First-principles data

Formula, Space group, Case, Theory, Remark, Result
intermetallic MoRh4, I4/m, -, DFT (r2SCAN), -, atomic volume 14.0 Å^3/atom
intermetallic NiAu2Zn, P4/mmm, -, DFT (r2SCAN), doubtful, average DOS within approximately ±0.4 eV of the Fermi level 0.425 states/eV per atom
francium vanadium telluride FrVTe2, C2/c, "(001) facet, 5.6 Å film", r2SCAN+D3(BJ), -, magnetic moment per atom 0.50 μB/atom
Ba2SH2, P-3m1, -, DFT (r2SCAN), -, elastic tensor component C44 22.63 GPa; polycrystalline Poisson's ratio ν (Hill average) 0.258; polycrystalline longitudinal sound velocity 3.995 km s⁻¹; transverse wave speed cT in a polycrystalline solid 2.282 km s⁻¹; Debye temperature from elastic constants 255.3 K